Crystal, Symmetry, Method, Result
HfTa2W3, "Amm2, orthorhombic", DFT (PBEsol), lowest optical phonon at the zone centre (negative if imaginary) 99.73 cm⁻¹; electron-phonon coupling constant λ 0.550; electrons' mean free path at 300 K 6.323 nm
Ir2B, "Pnnm, orthorhombic", r2SCAN meta-GGA, lowest optical phonon at the zone centre (negative if imaginary) -72.35 cm⁻¹